DFT results

When SnTi2PbO6 (space group P4/mmm, No. 123) (at 6 GPa) is calculated with DFT-PBEsol, the harmonic mean of the directional hole effective masses is 0.373 m₀. When Ge3Si (space group R-3m, No. 166) (+0.5% biaxial strain in the (0001) plane) is calculated with DFT-PBE (remark: doubtful: the gap is so narrow that the bands may be inverted), the harmonic mean of the directional hole effective masses is 0.043 m₀. When LuAlLa2O6 (space group Pm, No. 6) (+1.6% biaxial strain in the (001) plane, other dimensions held) is calculated with DFT-PBE (remark: doubtful), the harmonic mean of the directional hole effective masses is 3.073 m₀ and the E_strain is 6.309 meV atom⁻¹. We ran GLLB-SC on Au2Na4SbAs (space group Amm2, No. 38) and found that its harmonic mean of the directional hole effective masses is 0.561 m₀.